Calculated properties

compound & space group & system & theory & result \\
\hline
ordered Ca2AgIn0.5Ga0.5(11-20) & R-3m & 5.2 Å thick film & r2SCAN & mean distance to the nearest neighbour 2.990 Å; distance between the film's outermost nuclei 3.004 Å; shortest distance between two atoms 2.909 Å \\
PdNi & - & film, in (11-20) orientation,, thickness ≈ 8 Å, Ru substituted for the outermost Pd & PBEsol & mean distance to the nearest neighbour 2.409 Å; height between the outermost atoms 6.522 Å; distance from a replaced site to the nearest atom of the rest of the film 2.515 Å \\
BaPtBi3 & Pmn21 & (010) surface, 13.1 Å film & r2SCAN & mean distance to the nearest neighbour 2.894 Å; distance between the film's outermost nuclei 11.52 Å; shortest distance between two atoms 2.732 Å \\
Hf2Si & - & film, in (100) orientation,, thickness ≈ 10 Å, Ti substituted for the outermost Hf & PBEsol & mean distance to the nearest neighbour 2.649 Å; height between the outermost atoms 7.856 Å; distance from a replaced site to the nearest atom of the rest of the film 2.565 Å \\
Co2Ga2Ge(10-10) & P-3m1 & 10.2 Å thick film & r2SCAN & mean distance to the nearest neighbour 2.371 Å; distance between the film's outermost nuclei 9.097 Å; shortest distance between two atoms 2.271 Å \\
Hf8C2N3(100) & C2/m & 10.5 Å thick film & r2SCAN & mean distance to the nearest neighbour 2.165 Å; distance between the film's outermost nuclei 9.754 Å; shortest distance between two atoms 2.055 Å \\
HfNbWC3(11-20) & P3m1 & 7.9 Å thick film & r2SCAN & mean distance to the nearest neighbour 2.093 Å; distance between the film's outermost nuclei 6.471 Å; shortest distance between two atoms 1.988 Å \\
Ga6P2As3Sb(010) & Cm & 17.9 Å thick film & HSE06 & mean distance to the nearest neighbour 2.405 Å; distance between the film's outermost nuclei 16.68 Å; shortest distance between two atoms 2.296 Å \\
MgIr4(110) & I4/m & 8.6 Å thick film & r2SCAN & mean distance to the nearest neighbour 2.570 Å; distance between the film's outermost nuclei 7.313 Å; shortest distance between two atoms 2.554 Å \\
Y8Ag2Ga(110) & C2/m & 9.8 Å thick film & r2SCAN & mean distance to the nearest neighbour 2.921 Å; distance between the film's outermost nuclei 9.100 Å; shortest distance between two atoms 2.859 Å \\
Ti2FePtSb2(110) & I-42d & 8.5 Å thick film & HSE06 & mean distance to the nearest neighbour 2.432 Å; distance between the film's outermost nuclei 7.069 Å; shortest distance between two atoms 2.196 Å \\
Hf5C4N & - & film, in (100) orientation,, ~11 Å thick ({310} of the parent cubic lattice), outermost C replaced by O & PBEsol & mean distance to the nearest neighbour 2.176 Å; height between the outermost atoms 10.06 Å; distance from a replaced site to the nearest atom of the rest of the film 2.221 Å \\
Al3PAsSb(100) & C2221 & 8.7 Å thick film & r2SCAN & mean distance to the nearest neighbour 2.446 Å; distance between the film's outermost nuclei 7.278 Å; shortest distance between two atoms 2.380 Å \\
Zr3S5Te & P31m & sheet, 3 layers & HSE06+D3 & mean distance to the nearest neighbour 2.591 Å; height between the outermost atoms 16.05 Å; mean spacing of the layers 6.369 Å \\
VSnPtS6 & Cm & sheet, 1 layer & rVV10 & mean distance to the nearest neighbour 2.422 Å; height between the outermost atoms 3.012 Å; lattice constant a 3.571 Å; lattice constant b 18.48 Å \\
ordered In0.25Al0.75As0.75Sb0.25(010) & Cm & 10.4 Å thick film & HSE06 & mean distance to the nearest neighbour 2.492 Å; distance between the film's outermost nuclei 9.114 Å; shortest distance between two atoms 2.417 Å \\
Rb2NiAs2(100) & Cmcm & 6.8 Å thick film & PBEsol & mean distance to the nearest neighbour 2.672 Å; distance between the film's outermost nuclei 5.273 Å; shortest distance between two atoms 2.305 Å \\
A15 W(311) & - & 3.6 Å thick film & r2SCAN & mean distance to the nearest neighbour 2.465 Å; distance between the film's outermost nuclei 2.217 Å; shortest distance between two atoms 2.390 Å \\
CaMg2Cu2(001) & C2/m & 10.0 Å thick film & r2SCAN & mean distance to the nearest neighbour 2.620 Å; distance between the film's outermost nuclei 9.143 Å; shortest distance between two atoms 2.419 Å \\
KIrS2(11-20) & R-3m & 7.4 Å thick film & r2SCAN & mean distance to the nearest neighbour 2.505 Å; distance between the film's outermost nuclei 6.630 Å; shortest distance between two atoms 2.256 Å \\
Pd2AgZn6(10-10) & P-62m & 12.8 Å thick film & r2SCAN & mean distance to the nearest neighbour 2.599 Å; distance between the film's outermost nuclei 11.19 Å; shortest distance between two atoms 2.535 Å \\
MgIn2Se4(101) & I-42m & 15.5 Å thick film & HSE06 & mean distance to the nearest neighbour 2.548 Å; distance between the film's outermost nuclei 14.64 Å; shortest distance between two atoms 2.451 Å \\
AgSn5(010) & Cmmm & 7.3 Å thick film & r2SCAN & mean distance to the nearest neighbour 3.100 Å; distance between the film's outermost nuclei 4.644 Å; shortest distance between two atoms 3.054 Å \\
HfZr2Cr2N5(010) & C2/m & 8.9 Å thick film & PBEsol & mean distance to the nearest neighbour 2.111 Å; distance between the film's outermost nuclei 6.714 Å; shortest distance between two atoms 2.080 Å \\